At the PBEsol level, ordered Ba$_{0.5}$Sr$_{0.5}$F$_2$ (P4/nmm, #129) (2/2 superlattice) shows a formation energy of -3.9 eV/atom.
According to SG4, As$_2$Li$_2$RbSc (P$\bar{3}$m1, #164) has a theoretical smallest direct gap of 0.925 eV.
According to HSE06, IrTa$_2$ (I4/mmm, #139) (in the unit cell of Zr$_2$Ir) (remark: without LO-TO splitting) has a highest zone-center phonon of 120 cm-1.
At the r2SCAN+rVV10 level, ordered ZrS$_{0.5}$SeTe$_{0.5}$ (Pm, #6) shows a volume of 27 Å³/atom.
According to r2SCAN, Ru$_2$SiV (P4/mmm, #123) has a density of states within about 0.2 eV of the Fermi level of 0.673 states/eV per atom, a mean Fermi velocity of 3.766 10⁵ m/s, a shear modulus (Hill average) of 129.9 GPa, a Young's modulus (Hill average) of 337.5 GPa, an elastic constant C11 of 447.0 GPa and an elastic constant C12 of 184.9 GPa.
According to HSE12s, Mg$_2$PdPt (P4/mmm, #123) (remark: without LO-TO splitting) has a highest zone-center phonon of 320 cm-1.
According to PBEsol, BaILuO$_6$ (P312, #149) has a lowest optical phonon at the zone centre (negative if imaginary) of 65.49 cm⁻¹, a mean electronic relative permittivity of 3.497, a long-wavelength refractive index (mean over directions) of 1.870 and a birefringence (extraordinary less ordinary index) of -0.157.
According to PET-OMat-S (machine-learned potential), CuGaSeTe (Cc, #9) has a shear modulus (Hill average) of 24.58 GPa, a Young's modulus (Hill average) of 63.83 GPa, a Poisson's ratio (Hill average) of 0.298, a longitudinal speed of sound in a polycrystal of 3.917 km/s, a transverse speed of sound in a polycrystal of 2.099 km/s and an elastic Debye temperature of 237.8 K.